DFT results

According to MACE-MPA-0 (machine-learned potential), RhAg₇ (space group Fm-3m) has a bulk modulus of 98 GPa.
At the r²SCAN level, Ti₂CoVSi₂ (space group R3m) shows a bulk modulus of 150 GPa.
At the r²SCAN level, Mg₃MnO₄ (space group Pmmm) shows a bulk modulus of 166 GPa.
According to PET-OMat-S (machine-learned potential), CoRuHf₃Si₄ (space group Cm) has a bulk modulus of 166 GPa.
According to PET-OMat-S (machine-learned potential), ordered Mg₀.₂Zn₀.₈S₀.₂Se₀.₈ (space group I-4m2) has a bulk modulus of 55 GPa.
According to PET-OMAD-S (machine-learned potential), Sr2AgBi (space group Fm-3m) has a bulk modulus of 34 GPa.
At the PET-OMat-S (machine-learned potential) level, ordered NbMn₂Ge₀.₅Si₀.₅ (space group P4/mmm) shows a bulk modulus of 218 GPa.
According to PET-MAD-S 1.6 (machine-learned potential), thallium hexafluoroantimonate (TlSbF₆) (space group R-3m) (C2/m symmetry prior to optimization) has a bulk modulus of 20 GPa.